Simulation summary

Q: What does LC-ωPBE-D3(BJ)/SMD//B3LYP-D4 give for the aqueous cleavage of the Si-O bond of Si(OPO(OH)2)(OSiH3)2-OSiH3 (a cluster model of SiO2) by HF with H3O⁺ (3 further explicit waters, etchant at 1 mol/L, its parts already together, associative path) (remark: this method missed its lab check)?
A: The free energy of activation ΔG_act (25 °C, max. rise from reactants or any prior minimum) is 49.3 kJ mol⁻¹ and the lg(k/s⁻¹) per bond from Eyring theory at 25 °C and c(preassociated etchant) = 1 mol/L is 4.2.

Q: What does ωB97M-V//ωB97X-D3(BJ) give for the gas-phase dissociative electron attachment e⁻ + HfCl(OH)3 → HfCl(OH)2 + OH⁻ (remark: not checked against measurements)?
A: The E_th (thermochemical, 0 K) is 4.01 eV.

Task: estimate the ωB97M-V/SMD//B3LYP-D4 result for the Si-O bond-breaking step for hydridosilsesquioxane (cluster model SiH(OSiH₃)₂-OSiH₃) reacting with F⁻ in water (associative attack at 1 molar etchant, with 3 more water molecules included explicitly) (remark: this method missed its lab check; in ωB97M-V/SMD it lies below a neighboring minimum, so is no barrier from that side).
Answer: Gibbs energy of activation Δ‡G for TS1 measured from the isolated reactants (formation of the Si-F bond, 25 °C) 35.9 kJ mol⁻¹

Task: estimate the r2SCAN-D4//ωB97X-D3(BJ) result for the product complex of the gas-phase protolysis Ti(N(CH3)2)4 + NH3 → Ti(N(CH3)2)3(NH2) + HN(CH3)2 (singlet state) (remark: not checked against measurements).
Answer: enthalpy minus the summed enthalpies of the isolated reactants, all at 298 K -20.8 kJ mol⁻¹

Task: estimate the r2SCAN-D4//PBE0-D3(BJ) result for the gas-phase reaction ZrCl4(C2H4) → ZrCl4 + C2H4 (remark: not checked against measurements).
Answer: bond dissociation enthalpy at 298 K 18.1 kJ mol⁻¹

Task: estimate the CCSD(T)//ωB97X-D3(BJ) result for dissociative ionization of gaseous Rh(O)H into RhO + H⁺ + 2 e⁻ by electron impact (remark: not checked against measurements; some of this molecule's thresholds have a large triples correction).
Answer: E_th (thermochemical, 0 K) 16.20 eV

Task: estimate the optB88-vdW//r2SCAN+rVV10 result for the reaction SiMe2(nOct)(NMe2) → SiMe2(nOct)* + NMe2* (SiMe2(nOct)(NMe2) = (dimethylamino)dimethyl(octyl)silane) on bare (0001) face of ruthenium (simulation cell cross-section 1.57 nm²) (remark: not checked against measurements).
Answer: reaction energy with the products still adsorbed and the surface annealed, referenced to the separated reactants -2.41 eV

Q: What does DFT (LDA) give for wurtzite AlN doped with 25% Yb on the cation sites (stress-free, Al₃₆Yb₁₂N₄₈ SQS supercell, one configuration)?
A: The basal-plane static dielectric constant at fixed strain is 9.43 and the ε_∥(0) for E ∥ c at fixed strain is 12.13.

Task: estimate the LAK on r2SCAN geometries result for a Ga atom (bonded to 4 O; 2.70 Å from the defect) at interstitial H (charge -1; as a hydroxyl; nearest metals Ga at 2.4 Å, Zn at 2.4 Å, Ga at 2.7 Å, Ga at 2.9 Å and Ga at 2.9 Å) in amorphous Ga-Zn oxide (Ga:Zn = 2:1) (remark: such values missed their lab check; a learned potential made the glass; metals trap two of the electrons, and in HSE06 such forms are almost never as stable as charge +1; includes a lasting rearrangement of the glass).
Answer: ⁷¹Ga quadrupole coupling constant (C_Q) -21.4 MHz

Task: estimate the HSE06-D3(BJ)//r2SCAN+rVV10 result for H2 adsorbed on a full inhibitor layer of 3-hexyne (bound by hexyne + H* → C6H11*; 3.0 per nm²) on hydroxylated monoclinic ZrO2(-111), with 4.5 bridging OH per nm² (1.33 nm² cell) (remark: r2SCAN+rVV10 missed its lab check on layers' densities and losses).
Answer: molecular adsorption energy (negative if bound) -0.08 eV

Task: estimate the ωB97M-V//ωB97X-D3(BJ) result for the F⁻ + SiHBr⁺ ion-pair channel of gas-phase SiHFBr under electron impact (remark: not checked against measurements).
Answer: E_th (thermochemical, 0 K) 10.62 eV

Task: estimate the RPBE on rescaled r2SCAN geometries result for O bound to the Ni vacancy in trinickel aluminide in Pm-3m (O at a site neighboring 4 Ni) (remark: not checked against measurements; run without spin, though r2SCAN would give the crystal moments).
Answer: interstitial O–vacancy binding energy without zero-point correction (positive = attractive) 1.15 eV and vacancy trap binding energy for the oxygen interstitial (attraction positive, r2SCAN ZPVE included) 1.16 eV

Q: What does r2SCAN+rVV10 give for a freestanding HfO₂ membrane with (110) faces and 3 cation layers, derived from the centrosymmetric Pbcn polymorph (indices defined for lattice constants 4.9, 5.7, 5.2 Å, nothing adsorbed) (remark: not checked against measurements; the k-mesh can miss a band edge)?
A: The average ionization potential of the two surfaces is 6.84 eV, the electron affinity averaged over both surfaces is 1.98 eV and the theoretical band gap (counting any surface states) is 4.9 eV.

Q: What does scalar-relativistic Hartree-Fock give for an isolated pair of neutral Mg and Sb atoms (lowest electronic state found, classical scattering by the repulsive part of the potential, by centre-of-mass energy) (remark: not checked against measurements; the basis may hold a barely bound electron too tightly)?
A: The momentum-transport cross section for collisions at 3000 eV is 0.539 Å².

Q: What does DD-PBE0 on HSE06 geometries give for a pair made of the iron interstitial and the hydrogen interstitial in elemental silicon (charge +1, spin 1, about Cs symmetry, nucleus: Si with 4 Si at 2.34 to 2.36 Å and 1 H at 2.41 Å, 4.63 Å from the atom with the most spin) (remark: the isotropic part lacks core polarization)?
A: The A_iso(²⁹Si) is 9.10 MHz and the anisotropic ²⁹Si hyperfine constant b (A∥ = a + 2b) is 0.28 MHz.

Q: What does r2SCAN with semicore states give for an O atom (bonded to 4 Zn at 1.94 to 2.01 Å) in amorphous In-Zn oxide (In:Zn = 1:5) (defect-free, quenched sample 2) (remark: such values missed their lab check; a learned potential made the glass)?
A: The ¹⁷O quadrupolar coupling constant C_Q is 1.54 MHz.

Q: What does DFT-r2SCAN give for carborundum in P6₃mc (4H polytype, [0001] uniaxial compression, all other stress components zero) (remark: past the first instability in r2SCAN)?
A: The dilatation ΔV/V_0 at an applied compressive strain of 24% is -14.5 %, the dilatation ΔV/V_0 at an applied compressive strain of 26% is -14.8 %, the dilatation ΔV/V_0 at an applied compressive strain of 28% is -14.8 % and the dilatation ΔV/V_0 at an applied compressive strain of 30% is -14.4 %.

Task: estimate the LAK on r2SCAN geometries result for an In atom (bonded to 6 O; 3.71 Å from the defect) at an O vacancy holding one H (charge +1; as H on metal; the missing O was bonded to 3 In and 1 Ga; nearest metals In at 2.0 Å, In at 2.2 Å, In at 2.3 Å, Ga at 2.9 Å and In at 3.7 Å) in In-Ga-O in the amorphous phase (In:Ga at. ratio 3:1) (remark: such values missed their lab check, which had only other elements; a learned potential made the glass).
Answer: QCC C_Q for In-115 95 MHz

Q: What does r2SCAN with half a core hole give for an O atom (neighbours Ga at 1.88 Å (which has 5 O), Zn at 2.10 Å (5 O), In at 2.14 Å (5 O), In at 2.35 Å (5 O); 2.62 Å from the defect) at an O vacancy (charge 0; the missing O was bonded to 3 In and 1 Zn; nearest metals Zn at 1.6 Å, In at 2.0 Å, In at 2.3 Å, In at 2.5 Å and Zn at 3.0 Å) in amorphous-phase InGaZnO₄ (spectrum broadened by 1 eV, photon energies calibrated using the experimental ZnO peak) (remark: not checked against measurements; a learned potential made the glass)?
A: The O K-edge absorption cross section at the 1st of 4 peaks is 0.50 Mb, the σ_peak (O K-edge, 2nd of 4 peaks) is 1.41 Mb, the O K-edge absorption cross section at the 3rd of 4 peaks is 0.59 Mb and the O K-edge XAS intensity at the top of peak 4 of 4 (as a cross section) is 0.54 Mb.

Task: estimate the HSE06-D3(BJ)//r2SCAN+rVV10 result for the reaction Hf(NMe2)4 → Hf(NMe2)3* + NMe2* (dissociative adsorption) on bare bixbyite In2O3(111) (1.78 nm² cell) (remark: r2SCAN+rVV10 missed its lab check on barriers; a higher saddle may lie on the way; the saddle covers only a later part of the step).
Answer: forward reaction barrier from the adsorbed state 0.92 eV, E_TS relative to separated reactants -2.47 eV and overall barrier height, largest energy difference between any state and a later, higher one 0.92 eV

Task: estimate the r2SCAN-D4//PBE0-D3(BJ) result for the gas-phase reaction ZrCpI3 → ZrCpI2 + I (remark: not checked against measurements).
Answer: bond dissociation enthalpy at 298 K 308.7 kJ mol⁻¹

Task: estimate the r2SCAN+rVV10 result for AbC AcB-stacked antiparallel bilayer HfS₂ (planes listed from the bottom, A/B/C for anions, doped via symmetric top and back gates, Fermi-Dirac smearing of 300 K, atomic coordinates frozen) (remark: not checked against measurements; rough if the carriers fill a light pocket).
Answer: Fermi level relative to the valence band maximum at a hole density of 3×10¹³ cm⁻² -76 meV, Fermi level relative to the valence band maximum at a hole density of 1×10¹³ cm⁻² -20 meV, Fermi level relative to the valence band maximum at a hole density of 0.3×10¹³ cm⁻² 24 meV, Fermi level relative to the conduction band minimum at an electron density of 0.3×10¹³ cm⁻² -62 meV, Fermi level relative to the conduction band minimum at an electron density of 1×10¹³ cm⁻² -29 meV and Fermi level relative to the conduction band minimum at an electron density of 3×10¹³ cm⁻² 7 meV

Task: estimate the HSE06 on r2SCAN geometries result for a Zn atom (with a share of the trapped electrons; neighbours O at 1.99, 2.00 and 2.12 Å; nearest metal Zn at 2.46 Å; 1.77 Å from the defect) at an O vacancy holding one H (charge -1; as H on metal; the missing O was bonded to 4 Zn; nearest metals Zn at 1.4 Å, Zn at 1.6 Å, Zn at 1.8 Å, Zn at 2.2 Å and Zn at 3.6 Å) in Ga-Zn-O in the amorphous phase (Ga:Zn at. ratio 1:5) (remark: such values missed their lab check; a learned potential made the glass; metals trap two of the electrons, and in HSE06 such forms are almost never as stable as charge +1).
Answer: ⁶⁷Zn NQCC (C_Q) 18.6 MHz and EFG asymmetry parameter η 0.45

Q: What does ωB97M-V/C-PCM//B3LYP-D4 give for the B(OH)F-OSi(OH)₃ + H₃O⁺ acid hydrolysis reaction in water (B-O cleavage, borosilicate glass cluster model) (associative attack at 1 molar etchant, with 3 more water molecules included explicitly) (remark: this method missed its lab check; probably too high, as the hydronium must stay beside the bond)?
A: The complexation free energy at 25 °C (reactant complex minus separated reactants) is 35.2 kJ mol⁻¹, the Gibbs energy of activation Δ‡G for TS1 measured from the isolated reactants (formation of the B-O bond, 25 °C) is 54.1 kJ mol⁻¹, the relative free energy ΔG of the adduct IM1 at 25 °C (separated reactants taken as zero) is 40.9 kJ mol⁻¹, the Gibbs free energy change from the isolated reactants to the second transition state (involving 2 H transfers) at 25 °C is 64.0 kJ mol⁻¹, the second-intermediate free energy referenced to the free reactants (adduct, 25 °C) is 54.1 kJ mol⁻¹ and the Gibbs free energy change from the isolated reactants to transition state 3 (boron–oxygen bond scission) at 25 °C is 65.3 kJ mol⁻¹.